According to HSE06, As on Ga's site with added H near the interface of Al2O3 on cation-terminated In0.5Ga0.5As(001) (3.1 Å from interface 1 into the In₀.₅Ga₀.₅As, whose upper (001) face is cation-terminated and abuts Al₂O₃) (remark: one site in one model; one charge is only metastable; its depth differs with its charge; this method missed its lab check) has a 0/-1 trap level above the In₀.₅Ga₀.₅As valence band edge of 0.74 eV.
At the HSE06 level, a Ga dangling bond (backed by three N) with added SH near the interface of Si3N4 on the polar faces of GaN (0.6 Å into the GaN from interface 1, the Ga face, (0001), of GaN against Si3N4) (remark: one site in one model; the passivant also bonds to other atoms; its depth differs with its charge) shows a net spin moment, q = +2 of 0.00 Bohr magnetons.